Calculated properties

Task: estimate the DFT-LDA result for a (10-10)-oriented FeGa2Al6 surface in P-62m (18.2 Å thick film).
Answer: E_vac − E_F 4.2 eV

Task: estimate the r2SCAN meta-GGA result for a (100) slab of HfZrMo (≈8 Å thick, Zr → Sc substitution at the outermost Zr sites).
Answer: E_vac − E_F 3.1 eV

Task: estimate the DFT (PBEsol) result for a (11-20)-oriented Ni5Cu surface in P-6m2 (4.9 Å thick film).
Answer: E_vac − E_F 4.6 eV

Task: estimate the r2SCAN meta-GGA result for a (11-20)-oriented ordered HfSb0.25As0.25P0.5 surface in P-6m2 (3.7 Å thick film).
Answer: E_vac − E_F 4.6 eV

Q: What does optB88-vdW give for a (100)-oriented MgHfBi surface in P4/nmm (8.7 Å thick film)?
A: The E_vac − E_F is 4.1 eV.

Q: What does r2SCAN meta-GGA give for a (010)-oriented Pd3Au2Al surface in Cmmm (12.4 Å thick film)?
A: The E_vac − E_F is 4.9 eV.

Q: What does DFT (PBEsol) give for a (110) film of Y8RuCu2 (about 10 Å thick (on the ordered crystal's own axes), with Lu for the outermost Y)?
A: The E_vac − E_F is 3.1 eV.

Task: estimate the MGGAC result for a (11-20) slab of Y2C (≈7 Å thick, Y → Sc substitution at the outermost Y sites).
Answer: E_vac − E_F 2.9 eV